Calculations on the gas-phase dissociation CH2FCF2 → CH2=CF2 + F (parent molecule: 1,1,2-trifluoroethyl radical) with B2GP-PLYP-D3(BJ)//ωB97X-D3(BJ) (remark: not checked against measurements) yield a bond cleavage energy at 0 K of 1.95 eV.
Calculations on W self-diffusion along the Σ3 (111)[1-10] symmetric tilt grain boundary in bcc W with r²SCAN (remark: this method missed its lab check) yield an activation energy for diffusion along [1$\bar{1}$0] (including any defect formation energy) of 2.28 eV, an activation energy for diffusion along [11$\bar{2}$] (including any defect formation energy) of 2.28 eV and a minimum activation energy over directions, referenced to bulk diffusion of -3.20 eV.
With transition-state theory on optB88-vdW//r2SCAN+rVV10 (no better than guessing on published processes), we obtain for the initial uptake of trichloro(cyclopentadienyl)hafnium after the inhibitor acetic acid (100 Pa; a layer with a one-molecule gap in each cell wherever it stays) on clean W(110) vs. amorphous SiO$_2$ with 4.1 OH/nm² (at 10 Pa precursor) (remark: r2SCAN+rVV10 missed its lab check on sticking probabilities; first steps on ideal surfaces, not a film's selectivity; one patch of a glass that a learned potential made; the limits are for a further step that takes 1 s or no time; the slab has a lower form; this approach missed its lab check on selectivity; uptake on SiO2 may be too low; uptake on W(110) is rough) a minimum log10 ratio of the uptake rate on W(110) to that on SiO$_2$ at 150 °C of -34.6 and an upper bound for the uptake rate on W(110) relative to that on SiO$_2$, as log10, at 150 °C of -28.4.
Calculations on B at the fcc Rh Σ5 (210)[001] symmetric tilt GB (one solute per 0.81 nm² of boundary area) with RPBE (remark: only its sign in r2SCAN was checked against measurements) yield a Rice-Wang change in work of separation per solute atom, solute at its most stable site on either fracture surface (negative if embrittling) of 0.27 eV.
With ωB97M-V/SMD//B3LYP-D4, we obtain for water-induced Ge–Si bond scission in aqueous Ge(SiH$_3$)F$_2$-SiH$_3$ (a molecular model of SiGe) (pure water, 3 explicit water molecules added, direct reaction, no adduct formed) (remark: this method missed its lab check; the change with temperature is unreliable; ωB97M-V's barriers for Ge and SiGe are far above those from measured etch rates) a maximum Gibbs energy rise from the reactants or any minimum to a later transition state at 80 °C of 169.9 kJ/mol, a log10 of the per-bond transition state theory rate in s⁻¹ at 80 °C in pure H2O of -12.3, a maximum Gibbs energy rise from the reactants or any minimum to a later transition state at 160 °C of 183.1 kJ/mol and a log10 of the per-bond transition state theory rate in s⁻¹ at 160 °C in pure H2O of -9.1.
With PBE0-D3(BJ)//ωB97X-D3(BJ), we obtain for gaseous SeCl2 (name: selenium dichloride) (remark: not checked against measurements) a vertical IE of 9.23 eV, an adiabatic ionisation energy of 9.13 eV, a VEA of 0.80 eV and an anion VDE of 3.62 eV.
Calculations on gaseous Se(OEt) (name: ethoxoselenium) with ωB97M-V without VV10//ωB97X-D3(BJ) yield a total dipole moment of 1.74 D.
Calculations on N on O's site near the interface of amorphous Al2O3 on amorphous InGaZnO4 (2.5 Å into the amorphous InGaZnO4 from interface 1) with HISS (remark: one site in one model; includes a wider rearrangement of the stack; its depth differs with its charge; the same calculation in HSE06 missed its lab check) yield a (+3/+1) charge transition level above the VBM of amorphous InGaZnO$_4$ of 2.34 eV.
Calculations on polar orthorhombic (Pca21) Hf0.5Zr0.5O2 with Sm on 6.25% of the cation sites and compensating vacancies on 1.56% of the O sites (stress-free, one quasi-random Hf15Zr15Sm2O63 cell, uniform polarization reversal with oxygen crossing the cation planes, through Pbcm) with r2SCAN+rVV10 (remark: this method missed its lab check; real films switch at far lower fields) yield an ideal coercive field from the steepest point of the switching energy profile, forward of 16.9 MV/cm and a backward-switching intrinsic E$_c$, from the steepest gradient of the energy–polarization path of 16.0 MV/cm.
With RPBE//rev-vdW-DF2, we obtain for fluorine abstraction from adsorbed Al(CH$_3$CH(CH$_2$)CH$_3$)3F by the aluminum/iridium-terminated (110) face of IrAl to leave Al(CH$_3$CH(CH$_2$)CH$_3$)3 and F on the surface (remark: this method puts whole depositions too far uphill; a bond is so stretched that an adsorbate may be little more than its pieces) a reaction energy relative to isolated adsorbed species, without coadsorbate interactions of 0.84 eV.
Calculations on a substitutional Cl impurity at the O site complexed with the O self-interstitial in monoclinic zirconium(IV) oxide (O site (3 × Zr, 2.05–2.16 Å), q = +1) with r²SCAN yield a Bader charge on a single O atom at 2.7 Å from the defect centre of -1.30 e, a Bader charge on a single O atom at 2.9 Å from the defect centre of -1.35 e, a Bader charge on a single O atom at 3.2 Å from the defect centre of -1.35 e, a Bader charge on a single O atom at 3.3 Å from the defect centre of -1.35 e, a Bader charge on a single Zr atom at 3.3 Å from the defect centre of 2.67 e and a ⟨q$_{Bader}$⟩ over 2 O atoms at 3.5 Å from the defect centre of -1.29 e.
Calculations on an In atom (bonded to 5 O; to 6 O without the defect; 3.22 Å from the defect) at interstitial H (charge -1; as H on metal; nearest metals In at 1.8 Å, In at 2.3 Å, In at 2.5 Å, In at 2.5 Å and In at 3.2 Å) in a-In$_2$O$_3$ with r²SCAN (remark: such values missed their lab check, which had only other elements; a learned potential made the glass; usually not the lowest form at this charge) yield an indium-115 quadrupolar coupling C_Q of 192 MHz and a quadrupolar asymmetry parameter η$_Q$ of 0.35.
With PBE0-D3(BJ)//ωB97X-D3(BJ) (ωB97X-V for some structures), we obtain for the gas-phase reaction WCl5 + Si(NH2)4 → W(NHSi(NH2)3)Cl4 + HCl (second reactant: a molecular model of an amino group; surface modeled: silicon nitride) (remark: not checked against measurements; another of the model's groups binds in the highest saddle, which may lie too low; a far lower saddle may exist; strong spin-orbit coupling is left out) a transition-state enthalpy at 298 K (relative to the separated reactants, doublet path, step 2 of 2) of -54.8 kJ/mol.
With CCSD(T) with measured sublimation enthalpies, we obtain for the reaction 2 Al(CH3)3(g) + MoO2I2(g) → Mo(s) + 2 AlI(g) + 2 CO(g) + H2(g) + 4 CH4(g) a heat of reaction at 298 K (ΔH) of 1.37 eV.
Calculations on an O atom (neighbours In at 2.06 Å (which has 5 O), In at 2.06 Å (6 O), In at 2.14 Å (5 O), In at 2.64 Å (6 O)) in low-density a-InGaZnO$_4$ (ρ = 5.24 g/cm³) (no defects, quench #3, broadening = 1 eV, energy calibrated to expt. ZnO peak) with r2SCAN with a full core hole (remark: such values missed their lab check; a learned potential made the glass) yield a photon energy at which the O K-edge absorption cross section first reaches 0.25 Mb of 531.53 eV, an intensity-weighted mean energy of the O K-edge absorption (528–548 eV) of 538.36 eV, a position of the 1st of 3 absorption peaks at the O K edge of 532.9 eV, an energy of the 2nd of 3 maxima in the oxygen K-edge X-ray absorption spectrum of 539.2 eV and an E$_{peak}$ (O K-edge absorption, peak 3 of 3) of 544.5 eV.
With HSE06 on r2SCAN geometries, we obtain for an O atom (bonded to 3 In and 1 Zn at 2.01 to 2.25 Å) in amorphous oxide with a metal composition of In:Ga:Zn = 5:1:3 (defect-free, melt-quenched sample 1) (remark: such values missed their lab check; a learned potential made the glass; the sign means little, as η is near 1) a ¹⁷O quadrupolar coupling constant C_Q of 1.83 MHz.
With scalar-relativistic CCSD(T), we obtain for a two-atom system of uncharged Cu and Y in free space (lowest-energy state found, with respect to the isolated atoms) (remark: not checked against measurements) an interatomic potential at 0.8 Å of 311.7 eV, an interatomic potential at 1.8 Å of 2.346 eV, an interatomic potential at 2 Å of -0.121 eV and an interatomic potential at 2.2 Å of -1.351 eV.
With r2SCAN+rVV10, we obtain for an MFM capacitor at 0 V (ferroelectric: tetragonal P4mm BaTiO$_3$ (001), both electrodes: Au (001)) (17 cation planes thick, ending in BaO, fcc Au strained to fit the film, abrupt single-domain model, at the interface that the polarization points toward) (remark: not checked against measurements) an areal density of contacts between barium in the film and gold in the electrode of 31.8 per nm², a shortest Ba(film)–Au(electrode) distance of 3.29 angstrom and an average length of interfacial contacts between Ba atoms of the film and Au atoms of the electrode of 4.03 angstrom.
With B2GP-PLYP-D3(BJ)//ωB97X-D3(BJ), we obtain for the gas-phase dissociative ionization e⁻ + WCl5(OEt) → WCl5⁺ + OEt + 2 e⁻ (remark: not checked against measurements; a structure keeps a stray imaginary mode) a thermodynamic threshold energy at 0 K of 11.53 eV.
With r2SCAN-D4//ωB97X-D3(BJ), we obtain for the Pt⁺ + S + 2e⁻ channel of gas-phase PtS electron ionization (remark: not checked against measurements; includes a large, rough spin-orbit shift) a thermodynamic threshold energy at 0 K of 13.69 eV.
With rev-vdW-DF2, we obtain for adsorbed Ru(c-CH$_2$CHCHCHCHCH)(CO)$_3$ on Ru(10$\bar{1}$1) (remark: some starts fell apart, so it may be short-lived) a carbon–hydrogen bond length in the adsorbate of 1.15 angstrom and a largest C-O bond length inside the adsorbate of 1.31 angstrom.
Calculations on a two-atom system of uncharged Ne and Bi in free space (head-on approach along the lowest potential curve found, at the stated c.m. energy) with scalar-relativistic ωB97M-V (remark: not checked against measurements) yield a distance of closest approach at 300 eV of 0.776 angstrom, a distance of closest approach at 1000 eV of 0.543 angstrom and a distance of closest approach at 3000 eV of 0.3709 angstrom.
With PBE0-D3(BJ)//ωB97X-D3(BJ), we obtain for gas-phase ligand exchange between SiHCl$_3$ and AlI$_3$ to form SiCl$_3$I and AlHI$_2$ (remark: not checked against measurements) an enthalpy barrier at 298 K with respect to the free reactants on the singlet potential energy surface of 74.3 kJ/mol.
With transition-state theory on ωB97M(2)//PBE0-D3(BJ), we obtain for the gas-phase reaction SiHMe(OEt)2 + H2O → SiHMe(OH)(OEt) + EtOH (remark: not checked against measurements; the barrier from the reactants' complex may be much higher) a log10 of the effective first-order rate constant in s⁻¹ for 100 Pa of coreactant at 200 °C of -9.0, a log10 of the effective first-order rate constant in s⁻¹ for 100 Pa of coreactant at 300 °C of -7.2 and a log10 of the effective first-order rate constant in s⁻¹ for 100 Pa of coreactant at 400 °C of -5.8.